Simulation summary

- aqueous cleavage of the Sn-O bond of Sn(OH)3-OGa(OH)2(H2O) (a cluster model of an oxide of In, Ga, Zn or Sn, such as IGZO or ITO) by oxalic acid, explicit solvation by 3 further H2O, 1 mol dm⁻³ etchant, mechanism in which the metal first coordinates the new ligand: ωB97M-V/C-PCM//B3LYP-D4 (remark: this method missed its lab check; the metal has fewer neighbors than in many solids, so may react far more easily than its film; the metal may hold too few waters; ωB97M-V's barriers on metals are below measured ones; forms with a further bridge, which can be much lower, were left out) maximum Gibbs energy rise from the reactants or any minimum to a later transition state at 25 °C 63.3 kJ/mol, common logarithm of the transition-state theory (TST) rate per bond per second in 1 molar etchant at 25 °C 1.7
- (-111) facet of monoclinic HfO2 hydroxylated to 2.3 terminal and 2.3 bridging OH sites per nm², band of the O-H stretch of weakly hydrogen-bonded OH bonded to Hf (the lower in wavenumber of 2 such; one mode per cell) at the reacting site after the step O-H* + HfI4 → O-HfI3* + HI, lateral cell size 1.3 nm²: r2SCAN+rVV10 (remark: the product may have lower forms) bond length averaged over the stretching bonds 0.967 Å, Cartesian harmonic force constant k coupling the two atoms along their bond 46.5 eV/Å², d(H···I) 2.71 Å
- the second transition state in the aqueous cleavage of the Si-O bond of Si(OSiH3)2(OH)-OSiH3 (a cluster model of SiO2) by H2F3⁻, 3 further explicit waters, etchant at 1 mol/L, associative path; at this point: H transfer: B3LYP-D4/C-PCM silicon–oxygen separation along the bond to the leaving group 1.864 Å, modulus of the imaginary frequency ωi 454 cm⁻¹
- the gas-phase dissociation PH(NHMe)2 → P(NHMe)2 + H: ωB97M-V//ωB97X-D3(BJ) (remark: not checked against measurements) bond dissociation energy D_0 3.30 eV
- perovskite SrTiO3 with 1 Zr for Ti in 4 formula units, (001) film clamped to the lattice of LaNiO3, space group P4, pseudocubic axes a ≤ b: r2SCAN+rVV10 (remark: this method missed its lab check; for one orientation of the dopants; the cell is polar, so this may be a frozen ferroelectric's response; r2SCAN+rVV10 missed a lab check of how strain shifts anatase's soft mode; omits the quantum motion that keeps real SrTiO3 non-polar) soft-mode frequency along the a axis 153 cm⁻¹, b-axis soft-mode frequency 153 cm⁻¹, frequency of the soft mode polarized along c 130 cm⁻¹, a-axis soft-mode contribution normalized to the a-axis ionic dielectric constant 0.11, soft-mode dielectric strength normalised to the sum over all polar phonons (E ∥ b) 0.11, soft-mode fraction of the ionic dielectric tensor component ε_ion,cc 0.10
- a-InGaZnO4 (cooling rate 270 K/ps), O atom (bonded to 1 In, 1 Ga and 2 Zn; 3.79 Å from the defect) at an O vacancy holding two H (charge 0; as two H on metals; the missing O was bonded to 2 In and 2 Zn; nearest metals Zn at 1.8 Å, Zn at 2.0 Å, In at 2.2 Å, Ga at 3.4 Å and Ga at 3.5 Å): LAK on r2SCAN geometries (remark: such values missed their lab check; a learned potential made the glass; includes a lasting rearrangement of the glass) C_Q (e²qQ/h) of ¹⁷O 0.90 MHz
- HfO2 doped with 6.25% W (cation-site basis) in the polar orthorhombic Pca2_1 phase, with 3.12% cation vacancies (cation-site basis) as charge compensation, stress-free, Hf29W2O64 SQS supercell, one configuration: DFT (r2SCAN) (remark: not checked against measurements) Hill-averaged bulk modulus 168 GPa, shear modulus G (VRH) 101 GPa
- clean C54-TiSi2(001) surface, tetrakis(ethylmethylamido)hafnium adsorbed, lateral cell area: 1.57 nm²: r2SCAN+rVV10 (remark: includes a rearrangement of the surface; the slab has a lower form) d_min(N_molecule–Ti_surface) 2.12 Å, d_min(Hf_molecule–Si_surface) 2.88 Å, maximum Hf-N bond strain in the molecule on adsorption 17 %, q_Bader of the adsorbed molecule -0.27 e
- cyclo[CCCHCHCH] adsorbed on Sc/Si-terminated ScSi(010) (axes c < a < b): optB88-vdW//rev-vdW-DF2 (remark: the same calculation in rev-vdW-DF2 missed its lab check) formation energy relative to CH4(g) and H2(g) 5.22 eV
- Ru–Ru pair (neutral atoms, isolated), most stable electronic state found within the spin-unrestricted approach: scalar-relativistic r2SCAN Nα − Nβ at R = 0.3 Å 0.00, Nα − Nβ at R = 0.35 Å 4, Nα − Nβ at R = 0.4 Å 0.00, Nα − Nβ at R = 0.5 Å 4, Nα − Nβ at R = 0.6 Å 6, Nα − Nβ at R = 0.7 Å 6
- diamond cubic Si (space group Fd-3m), C on Si's site next to interstitial Co, charge 0, C2v symmetry, local vibrational mode: the highest of 3 found about its light atoms: RPBE at r2SCAN's lattice (remark: further local modes may be missing) harmonic mode frequency ω (64-site supercell, Brillouin zone sampled at one point) 632 cm⁻¹
- decomposition of surface-bound SiHF2 to surface-bound SiHF and fluorine adatom on Ru(0001): optB88-vdW//rev-vdW-DF2 (remark: not checked against measurements; a bond is so stretched that an adsorbate may be little more than its pieces) ΔEr (each adsorbed species calculated separately) 0.89 eV
- β-Si3N4(0001) with NH2 and NH coverages of 6.0 and 6.0 nm⁻², etch step (*N)2(*NH)Si(CF3) + HF(g) → (*N)2SiF(CF3) + *NH2 (HF breaking the Si-N back bond (to *NH)), periodic slab with a lateral area of 1.50 nm²: rev-vdW-DF2//r2SCAN+rVV10 (remark: r2SCAN+rVV10 missed its lab check on barriers; a higher saddle may lie on the way) activation energy Ea with respect to the adsorbed reactant state 1.91 eV, barrier height relative to the separated reactants 1.27 eV, backward barrier from a reaction intermediate 0.42 eV
- α-PbO2-type TiO2 with 1 Sc for Ti and 1 Cl for O in 8 formula units, lowest arrangement found, stress-free, space group P1: r2SCAN+rVV10 (remark: not checked against measurements; the α-PbO2-type cell's phonons weren't tested) average distance from Sc to its bonded neighbors 2.118 Å, ECoN(Sc) 5.7, average distance from Ti to its bonded neighbors 1.918 Å, ECoN(Ti) 4.9
- alpha-quartz silica, substitutional boron impurity at the silicon site (B_{Si}), charge +1, spin 1, about C2 symmetry, nucleus: Si with 4 O at 1.60 to 1.63 Å, 3.87 Å from the atom with the most spin, mean of 2 alike: DD-PBE0 on HSE06 geometries (remark: a lower, rearranged state exists; HSE06, which gave the structure, may spread the hole too far; the isotropic part lacks core polarization) ²⁹Si isotropic hyperfine coupling constant 0.88 MHz, b(²⁹Si) (A∥ = a + 2b) -0.14 MHz
- P21/c ZrO2, in-plane cell vectors of the polar phase's (011) plane scaled by +1% biaxial strain, own orientation of lowest energy: r2SCAN+rVV10 (remark: not checked against measurements) one third of the trace of the static dielectric tensor at fixed strain 21.6, static permittivity normal to the film (at fixed strain, with its long axis in the film's plane and its twofold axis at about 45° to the film's normal) 23.7, one third of the trace of the optical dielectric tensor 4.96, minimum principal value of the static relative permittivity tensor at fixed strain 17.0, intermediate principal clamped static permittivity ε^S 23.7, highest principal static relative permittivity at constant strain 24.2